Simulation summary

compound; space group; functional; remark; magnetic moment [μB/atom]
LiEu2Mg; P4/mmm; r2SCAN+rVV10; -; 0.00
Ba8Pt5; Amm2; r2SCAN+rVV10; -; 0.00
Sc3B4; R-3m; r2SCAN+rVV10; -; 0.00
DyFe2Al2B; P4/mmm; r²SCAN; 4f moments left out; 0.00